CrSO4·3H2O (Cc); r2SCAN+U; field gradient Vzz (Cr) -4.23 ×10²¹ V/m²; field gradient's asymmetry (Cr) 0.18; quadrupole coupling size (Cr) 15.3 MHz; highest NQR line (Cr) 7.72 MHz; field gradient Vzz (S) 1.60 ×10²¹ V/m²; field gradient's asymmetry (S) 0.09
trigonal CaLaPd2P2 (P-3m1); r²SCAN; field gradient Vzz (Ca) -0.82 ×10²¹ V/m²; field gradient's asymmetry (Ca) 0.00; quadrupole coupling size (Ca) 0.812 MHz; highest NQR line (Ca) 0.174 MHz; field gradient Vzz (La) -2.27 ×10²¹ V/m²; field gradient's asymmetry (La) 0.00
rhombohedral Sc2CoZn16 (R3m); r²SCAN; field gradient Vzz (Co) 0.35 ×10²¹ V/m²; field gradient's asymmetry (Co) 0.00; quadrupole coupling size (Co) 3.55 MHz; highest NQR line (Co) 0.761 MHz
C30H22N2O2S4 (P-1); r2SCAN+rVV10; field gradient Vzz (O) -13.6 ×10²¹ V/m²; field gradient's asymmetry (O) 0.16; quadrupole coupling size (O) 8.40 MHz; highest NQR line (O) 2.51 MHz; field gradient Vzz (N) -6.32 ×10²¹ V/m²; field gradient's asymmetry (N) 0.03
MgNb3O8 (Cm); r²SCAN; field gradient Vzz (Mg) -0.34 ×10²¹ V/m²; field gradient's asymmetry (Mg) 0.39; quadrupole coupling size (Mg) 1.66 MHz; highest NQR line (Mg) 0.483 MHz
tetragonal LaSnTe (I4/mmm); r2SCAN+rVV10; field gradient Vzz (Te) -1.43 ×10²¹ V/m²; field gradient's asymmetry (Te) 0.00
C2H12B2N2 (P21/c); r2SCAN+rVV10; field gradient Vzz (N) -3.59 ×10²¹ V/m²; field gradient's asymmetry (N) 0.36; quadrupole coupling size (N) 1.78 MHz; highest NQR line (N) 1.49 MHz
tetragonal Cu2GeSe4 (I-42m); r²SCAN; field gradient Vzz (Cu) 0.15 ×10²¹ V/m²; field gradient's asymmetry (Cu) 0.00; quadrupole coupling size (Cu) 0.819 MHz; highest NQR line (Cu) 0.410 MHz; field gradient Vzz (Ge) 0.09 ×10²¹ V/m²; field gradient's asymmetry (Ge) 0.00